compound  space group  system  method  result
CoZnO2  Cm, No. 8  -  PBEsol  largest atomic spin magnetic moment 2.273 μB
CdMnTe2  R3m  at 1.5 GPa  PBEsol  largest atomic spin magnetic moment 4.234 μB; enthalpy with the P3m1 phase taken as zero -3.09 meV/atom
MnB2SnO6  R-3  -  r2SCAN  largest atomic spin magnetic moment 4.600 μB
K6MnCl8  Fm-3m, No. 225  -  PBE  largest atomic spin magnetic moment 4.369 μB
Mg4VN4  P-43m, No. 215  ↑↓↑↓ spin stacking of (001) planes  PBEsol  largest atomic spin magnetic moment 0.840 μB; ΔE with respect to the FM-initialized state 50.17 meV per V atom
LiAgMnF6  P-3  -  PBE+U  largest atomic spin magnetic moment 3.040 μB
Ba2CuS3  P-6, No. 174  at 6 GPa  PBEsol  largest atomic spin magnetic moment 0.000 μB
TiBiSc2O6  R32, No. 155  at 2 GPa  PBE  largest atomic spin magnetic moment 0.265 μB